Computed values

DFT (r2SCAN) predicts that Si: the Si(001) surface with 1 Ge and 2 Si added, structure 6ba5b3 has an energy from the start of -1.29 eV.